[DFT-r2SCAN] In-Y-O in the amorphous phase, cation composition In:Y = 5:1 (remark: a learned potential made the glass; not checked against measurements): fraction of 5-fold coordinated Y atoms = 3 %, fraction of 6-fold coordinated Y atoms = 28 %, fraction of 7-fold coordinated Y atoms = 53 %, fraction of 8-fold coordinated Y atoms = 15 %